{"formula": "Cu2 Ge1 Te2", "sg": "No. 164", "xc": "DFT (r2SCAN)", "formation energy [eV per atom]": 0.04}
{"formula": "Ga1 Li2 Pt1", "sg": "No. 216", "xc": "DFT (r2SCAN)", "formation energy [eV per atom]": -0.69}
{"formula": "Nb4 Ni1 Si1 Sn2", "sg": "No. 140", "xc": "DFT (r2SCAN)", "formation energy [eV per atom]": -0.40}
{"formula": "rock-salt ZrS", "xc": "DFT (r2SCAN)", "formation energy [eV per atom]": -1.56}
{"formula": "Hg2WO2(TeO3)2", "sg": "C2/c", "xc": "hybrid DFT (HSE06)", "formation energy [eV per atom]": -1.13}
{"formula": "Al1 C1 N1 S2", "sg": "No. 11", "xc": "DFT (LDA)", "formation energy [eV per atom]": -0.44}
{"formula": "simple cubic Bi", "sg": "Pm-3m", "xc": "DFT (r2SCAN)", "formation energy [eV per atom]": 0.07}
{"formula": "Au1 Ga4", "sg": "No. 229", "xc": "DFT (r2SCAN)", "formation energy [eV per atom]": 0.23}
{"formula": "Ti(N3)Cl3", "sg": "Cm", "xc": "r²SCAN+rVV10", "formation energy [eV per atom]": -0.85}
{"formula": "As1 Au1 Sr2", "sg": "No. 225", "xc": "DFT (r2SCAN)", "formation energy [eV per atom]": -1.11}
{"formula": "Li1 Lu1 Tl2", "sg": "No. 216", "xc": "DFT (r2SCAN)", "formation energy [eV per atom]": -0.02}
{"formula": "Ti2Au2Cd5", "sg": "I4/mmm", "xc": "DFT (PBE)", "formation energy [eV per atom]": -0.19}
{"formula": "BaCaNI", "sg": "R-3m", "xc": "r²SCAN+rVV10", "formation energy [eV per atom]": -1.33}
{"formula": "O2 Pt1", "sg": "No. 62", "lab value": "O2 Pt1 (phase not stated): formation enthalpy = -134 kJ/mol (298 K)", "xc": "DFT (r2SCAN)", "formation energy [eV per atom]": -0.58}
{"formula": "Mn2 Sc1", "sg": "No. 63", "xc": "DFT (r2SCAN)", "formation energy [eV per atom]": -0.13}
{"formula": "As7 Re3", "sg": "No. 229", "lab value": "formation enthalpy = -22.8 kcal/mol (298 K)", "xc": "DFT (PBEsol)", "formation energy [eV per atom]": -0.12}
{"formula": "Cl12 Cs4 Ge3 Mg1", "sg": "No. 160", "xc": "r²SCAN+rVV10", "formation energy [eV per atom]": -1.77}
{"formula": "Rh2UO6", "sg": "P-31m", "xc": "r²SCAN+rVV10", "formation energy [eV per atom]": -1.87}
{"formula": "ordered LiBa0.5Ca0.5Bi", "sg": "No. 164", "xc": "r²SCAN+rVV10", "formation energy [eV per atom]": -1.01}
{"formula": "H2 Sn1 Ta3", "sg": "No. 40", "xc": "DFT (r2SCAN)", "formation energy [eV per atom]": -0.12}
{"formula": "KNaTl", "sg": "Cmcm", "xc": "DFT (r2SCAN)", "formation energy [eV per atom]": -0.08}
{"formula": "ordered In0.25Ga0.75Se", "sg": "No. 6", "xc": "r²SCAN+rVV10", "formation energy [eV per atom]": -0.66}
{"formula": "Cu1 Li1 Ru1 Si1", "sg": "No. 216", "xc": "DFT (PBEsol)", "formation energy [eV per atom]": -0.33}
{"formula": "Ni3 P10 Si7", "sg": "No. 1", "case": "non-spin-polarized", "xc": "DFT (r2SCAN)", "formation energy [eV per atom]": -0.30}